Calculated properties

[r²SCAN ΔSCF on r²SCAN+rVV10 geometries] bare Ru(0001), S atom (bonded to 3 Ru of the surface) of reacted H2S (split into S (on Ru) and 2 × H (on Ru)), coverage 0.99 per nm² (remark: other products may be lower): S 2p3/2 core-level binding energy (CLBE, Fermi-level reference, aligned to one measured peak) = 161.43 eV
[r²SCAN ΔSCF on r²SCAN+rVV10 geometries] bare Mo(110), S atom (bonded to 4 Mo of the surface) of reacted SF6 (split into S (on Mo) and 6 × F (on Mo)), coverage 0.89 per nm² (remark: its lab check passed, but had no case like this; other products may be lower): S 2p3/2 core-level binding energy (CLBE, Fermi-level reference, aligned to one measured peak) = 161.53 eV
[r²SCAN ΔSCF on r²SCAN+rVV10 geometries] unpassivated silicon (100) in the p(2×2) tilted-dimer structure, S atom (in SH; bonded to H, and to Si of the surface) of reacted H2S (split into SH (on Si) and H (on Si)), adsorption density 0.85 nm⁻² (remark: its lab check passed, but had no case like this; other products may be lower): S 2p3/2 binding energy (referenced to the vacuum level of the adsorbate-free surface, calibrated to one measured line) = 167.16 eV
[HSE06 ΔSCF on r²SCAN+rVV10 geometries] bare monoclinic HfO2(-111), S atom (bonded to H and C, and to Hf of the surface; donating an H bond to O) of intact adsorbed EtSH, coverage 0.76 per nm² (remark: its lab check passed, but had no case like this; at best metastable, as a reacted form is lower): S 2p3/2 binding energy (referenced to the vacuum level of the adsorbate-free surface, calibrated to one measured line) = 168.45 eV